| compound | space group | system | method | remark | surface energy [J/m²] |
|---|---|---|---|---|---|
| face-centered cubic Ir | - | (111) slab, 11.2 Å thick film | r²SCAN | doubtful: it includes the strain energy of another functional's geometry | 2.5 |
| MgLiSn | F-43m | (110) surface, 9.0 Å film | LDA | doubtful: it includes the strain energy of another functional's geometry | 0.5 |
| NiSi | Pmmn | (110) slab, 4.4 Å thick film | LDA | - | 1.4 |
| CaCuP | P63/mmc | (11-20) surface, 8.0 Å film | GGA-PBEsol | - | 1.2 |
| Fe3Co2 | Fmmm | (010) surface, 3.9 Å film | GGA-PBEsol | - | 2.6 |
| Ga2AlP2As | P3m1 | (11-20) surface, 5.9 Å film | GGA-PBEsol | - | 0.9 |
| CoAgAl | P3m1 | (11-20) slab, 5.6 Å thick film | EAM (force field) | - | 1.3 |
| TiWO5 | Pmn21 | (100) slab, 9.5 Å thick film | LDA | doubtful: it includes the strain energy of another functional's geometry | 1.0 |
| Na2CuO2 | Immm | (010) slab, 4.5 Å thick film | GGA-PBE | - | 0.6 |
| YNbO4 | P2/c | (010) slab, 10.8 Å thick film | MACE-MPA-0 (machine-learned potential) | doubtful: the result may have an error that comes from the set-up or the analysis | 1.1 |
| fct FePt | - | (101) slab, 4.4 Å thick film | MACE-MPA-0 (machine-learned potential) | - | 1.7 |
| LaSi2TaO8 | I-4m2 | (100) surface, 6.9 Å film | GGA-PBEsol | - | 0.5 |
| WP2 | Cmc21 | (010) slab, 5.5 Å thick film | MACE-MPA-0 (machine-learned potential) | - | 1.1 |
| In3Ga2P5 | I-4m2 | (100) slab, 6.1 Å thick film | PBE+D3 | doubtful: it includes the strain energy of another functional's geometry | 0.8 |
| TiCrAlC | P-3m1 | (10-10) slab, 7.7 Å thick film | r²SCAN | doubtful: it includes the strain energy of another functional's geometry | 2.9 |
| ZrTi2FeNi2 | P21/m | (010) slab, 8.2 Å thick film | GGA-PBEsol | doubtful | 2.3 |